First-principles data

## hydroxylated α-cristobalite SiO2(101) (single silanols, 4.9 OH/nm²), band of the O-H stretch of hydrogen-bonded OH bonded to Si (the lower in wavenumber of 2 such; one mode per cell) at the reacting site after the step Ge-O-H* + Hf(NMe2)4 → Ge-O-Hf(NMe2)3* + HNMe2 (earlier: GeCl4 binds at O-H and loses Cl as HCl, then H2O replaces the grafted group's Cl with OH, releasing HCl (three times)), A_cell = 1.6 nm²
DFT-PBEsol results
remark: not checked against measurements; the product may have lower forms
IIR per cell (E ⊥ surface): 230 km/mol